Calculated properties

compound; space group; functional; volume [Å³/atom]
Al2 As1 P1; P-4m2, No. 115; GFN1-xTB (tight binding); 21.5